DFT (r2SCAN) gives an O atom (bonded to 1 Ga and 2 Zn; 2.52 Å from the defect) at an O vacancy holding two H (charge +2; as one H on metal and a hydroxyl; the missing O was bonded to 2 In and 2 Zn; nearest metals In at 1.9 Å, In at 2.1 Å, Zn at 2.4 Å, Zn at 3.1 Å and Ga at 3.6 Å) in amorphous InGaZnO4 of low density (5.53 g/cm³) (remark: not checked against measurements; a learned potential made the glass; without the cell's charged background, about 0.2 eV higher per unit of positive charge; with the core hole its sign may differ) an initial-state chemical shift of the O 1s binding energy from its mean in the defect-free film of 0.19 eV and an initial-state oxygen 1s core-electron binding energy minus that of the same atom without the defect of 0.54 eV.